Relaxed structures from a DFT study of GaSb (F-43m); in shear on (001) along [110]

They can include metastable forms, forms that only their symmetry keeps from distorting, and reference structures, such as a clean host or a free molecule. Many lattices were held, and may come from another functional.

The crystal (GaSb), relaxed in r2SCAN with its shear strain held at 1.4% and its other strains free:
{"group": "Cm", "cell": {"a": 7.466, "b": 4.338, "c": 4.338, "beta": 124.72}, "sites": [["Ga", "2a", 0, 0, 0.9986], ["Sb", "2a", 0.25, 0.5, 0.2514]]}

The crystal (GaSb), relaxed in r2SCAN with its shear strain held at 3.5% and its other strains free:
{"group": "Cm", "cell": {"a": 7.397, "b": 4.338, "c": 4.335, "beta": 123.85}, "sites": [["Ga", "2a", 0.0001, 0, 0.9967], ["Sb", "2a", 0.2499, 0.5, 0.2533]]}

The crystal (GaSb), relaxed in r2SCAN with its shear strain held at 7% and its other strains free:
{"group": "Cm", "cell": {"a": 7.292, "b": 4.338, "c": 4.323, "beta": 122.27}, "sites": [["Ga", "2a", 0.0007, 0, 0.9939], ["Sb", "2a", 0.2493, 0.5, 0.2561]]}

The crystal (GaSb), relaxed in r2SCAN with its shear strain held at 10.5% and its other strains free:
{"group": "Cm", "cell": {"a": 7.197, "b": 4.339, "c": 4.304, "beta": 120.56}, "sites": [["Ga", "2a", 0.0018, 0, 0.9912], ["Sb", "2a", 0.2482, 0.5, 0.2588]]}

The crystal (GaSb), relaxed in r2SCAN with its shear strain held at 14% and its other strains free:
{"group": "Cm", "cell": {"a": 7.116, "b": 4.341, "c": 4.279, "beta": 118.73}, "sites": [["Ga", "2a", 0.0033, 0, 0.9886], ["Sb", "2a", 0.2467, 0.5, 0.2614]]}

The crystal (GaSb), relaxed in r2SCAN with its shear strain held at 17.5% and its other strains free:
{"group": "Cm", "cell": {"a": 7.045, "b": 4.341, "c": 4.253, "beta": 116.83}, "sites": [["Ga", "2a", 0.0049, 0, 0.9861], ["Sb", "2a", 0.2451, 0.5, 0.2639]]}

The crystal (GaSb), relaxed in r2SCAN with its shear strain held at 21% and its other strains free:
{"group": "Cm", "cell": {"a": 6.988, "b": 4.339, "c": 4.226, "beta": 114.86}, "sites": [["Ga", "2a", 0.0067, 0, 0.9837], ["Sb", "2a", 0.2433, 0.5, 0.2663]]}

The crystal (GaSb), relaxed in r2SCAN with its shear strain held at 24.5% and its other strains free:
{"group": "Cm", "cell": {"a": 6.943, "b": 4.333, "c": 4.199, "beta": 112.84}, "sites": [["Ga", "2a", 0.0087, 0, 0.9812], ["Sb", "2a", 0.2413, 0.5, 0.2688]]}

The crystal (GaSb), relaxed in r2SCAN with its shear strain held at 31.5% and its other strains free:
{"group": "Cm", "cell": {"a": 6.875, "b": 4.304, "c": 4.146, "beta": 108.78}, "sites": [["Ga", "2a", 0.0132, 0, 0.9753], ["Sb", "2a", 0.2368, 0.5, 0.2747]]}

The crystal (GaSb), relaxed in r2SCAN with its shear strain held at 35% and its other strains free:
{"group": "Cm", "cell": {"a": 6.826, "b": 4.257, "c": 4.104, "beta": 106.66}, "sites": [["Ga", "2a", 0.4853, 0.5, 0.0332], ["Sb", "2a", 0.2647, 0, 0.7168]]}

The crystal (GaSb), relaxed in r2SCAN with its shear strain held at 28% and its other strains free:
{"group": "Cm", "cell": {"a": 6.907, "b": 4.322, "c": 4.174, "beta": 110.83}, "sites": [["Ga", "2a", 0.0109, 0, 0.9788], ["Sb", "2a", 0.2391, 0.5, 0.2712]]}

The crystal (GaSb), relaxed in PBEsol with its shear strain held at 1.4% and its other strains free:
{"group": "Cm", "cell": {"a": 7.438, "b": 4.322, "c": 4.322, "beta": 124.72}, "sites": [["Ga", "2a", 0, 0, 0.9986], ["Sb", "2a", 0.25, 0.5, 0.2514]]}

The crystal (GaSb), relaxed in PBEsol with its shear strain held at 3.5% and its other strains free:
{"group": "Cm", "cell": {"a": 7.369, "b": 4.322, "c": 4.318, "beta": 123.84}, "sites": [["Ga", "2a", 0.0002, 0, 0.9965], ["Sb", "2a", 0.2498, 0.5, 0.2535]]}

The crystal (GaSb), relaxed in PBEsol with its shear strain held at 7% and its other strains free:
{"group": "Cm", "cell": {"a": 7.262, "b": 4.324, "c": 4.304, "beta": 122.26}, "sites": [["Ga", "2a", 0.0009, 0, 0.9934], ["Sb", "2a", 0.2491, 0.5, 0.2566]]}

The crystal (GaSb), relaxed in PBEsol with its shear strain held at 10.5% and its other strains free:
{"group": "Cm", "cell": {"a": 7.165, "b": 4.326, "c": 4.284, "beta": 120.55}, "sites": [["Ga", "2a", 0.002, 0, 0.9904], ["Sb", "2a", 0.248, 0.5, 0.2596]]}

The crystal (GaSb), relaxed in PBEsol with its shear strain held at 14% and its other strains free:
{"group": "Cm", "cell": {"a": 7.081, "b": 4.328, "c": 4.257, "beta": 118.71}, "sites": [["Ga", "2a", 0.0035, 0, 0.9874], ["Sb", "2a", 0.2465, 0.5, 0.2626]]}

The crystal (GaSb), relaxed in PBEsol with its shear strain held at 17.5% and its other strains free:
{"group": "Cm", "cell": {"a": 7.006, "b": 4.328, "c": 4.224, "beta": 116.76}, "sites": [["Ga", "2a", 0.0054, 0, 0.9843], ["Sb", "2a", 0.2446, 0.5, 0.2657]]}

The crystal (GaSb), relaxed in PBEsol with its shear strain held at 21% and its other strains free:
{"group": "Cm", "cell": {"a": 6.944, "b": 4.32, "c": 4.196, "beta": 114.8}, "sites": [["Ga", "2a", 0.007, 0, 0.981], ["Sb", "2a", 0.243, 0.5, 0.269]]}

The crystal (GaSb), relaxed in PBEsol with its shear strain held at 28% and its other strains free:
{"group": "Cm", "cell": {"a": 6.814, "b": 4.279, "c": 4.128, "beta": 110.77}, "sites": [["Ga", "2a", 0.011, 0, 0.9706], ["Sb", "2a", 0.239, 0.5, 0.2794]]}

The crystal (GaSb), relaxed in PBEsol with its shear strain held at 24.5% and its other strains free:
{"group": "Cm", "cell": {"a": 6.881, "b": 4.306, "c": 4.163, "beta": 112.79}, "sites": [["Ga", "2a", 0.0089, 0, 0.9766], ["Sb", "2a", 0.2411, 0.5, 0.2734]]}

The crystal (GaSb), relaxed in RPBE with its shear strain held at 1.4% and its other strains free:
{"group": "Cm", "cell": {"a": 7.649, "b": 4.443, "c": 4.442, "beta": 124.7}, "sites": [["Ga", "2a", 0.0001, 0, 0.9987], ["Sb", "2a", 0.2499, 0.5, 0.2513]]}

The crystal (GaSb), relaxed in RPBE with its shear strain held at 3.5% and its other strains free:
{"group": "Cm", "cell": {"a": 7.576, "b": 4.444, "c": 4.44, "beta": 123.85}, "sites": [["Ga", "2a", 0.0002, 0, 0.997], ["Sb", "2a", 0.2498, 0.5, 0.253]]}

The crystal (GaSb), relaxed in RPBE with its shear strain held at 7% and its other strains free:
{"group": "Cm", "cell": {"a": 7.467, "b": 4.447, "c": 4.429, "beta": 122.29}, "sites": [["Ga", "2a", 0.0009, 0, 0.9944], ["Sb", "2a", 0.2491, 0.5, 0.2556]]}

The crystal (GaSb), relaxed in RPBE with its shear strain held at 10.5% and its other strains free:
{"group": "Cm", "cell": {"a": 7.372, "b": 4.449, "c": 4.411, "beta": 120.59}, "sites": [["Ga", "2a", 0.0019, 0, 0.9919], ["Sb", "2a", 0.2481, 0.5, 0.2581]]}

The crystal (GaSb), relaxed in RPBE with its shear strain held at 14% and its other strains free:
{"group": "Cm", "cell": {"a": 7.287, "b": 4.452, "c": 4.389, "beta": 118.79}, "sites": [["Ga", "2a", 0.0033, 0, 0.9894], ["Sb", "2a", 0.2467, 0.5, 0.2606]]}

The crystal (GaSb), relaxed in RPBE with its shear strain held at 17.5% and its other strains free:
{"group": "Cm", "cell": {"a": 7.216, "b": 4.451, "c": 4.364, "beta": 116.9}, "sites": [["Ga", "2a", 0.0049, 0, 0.987], ["Sb", "2a", 0.2451, 0.5, 0.263]]}

The crystal (GaSb), relaxed in RPBE with its shear strain held at 21% and its other strains free:
{"group": "Cm", "cell": {"a": 7.16, "b": 4.448, "c": 4.337, "beta": 114.93}, "sites": [["Ga", "2a", 0.0068, 0, 0.9849], ["Sb", "2a", 0.2432, 0.5, 0.2651]]}

The crystal (GaSb), relaxed in RPBE with its shear strain held at 24.5% and its other strains free:
{"group": "Cm", "cell": {"a": 7.111, "b": 4.444, "c": 4.311, "beta": 112.94}, "sites": [["Ga", "2a", 0.0089, 0, 0.9827], ["Sb", "2a", 0.2411, 0.5, 0.2673]]}

The crystal (GaSb), relaxed in RPBE with its shear strain held at 31.5% and its other strains free:
{"group": "Cm", "cell": {"a": 7.061, "b": 4.419, "c": 4.258, "beta": 108.83}, "sites": [["Ga", "2a", 0.0138, 0, 0.9791], ["Sb", "2a", 0.2362, 0.5, 0.2709]]}

The crystal (GaSb), relaxed in RPBE with its shear strain held at 28% and its other strains free:
{"group": "Cm", "cell": {"a": 7.083, "b": 4.434, "c": 4.288, "beta": 110.91}, "sites": [["Ga", "2a", 0.0113, 0, 0.9814], ["Sb", "2a", 0.2387, 0.5, 0.2686]]}
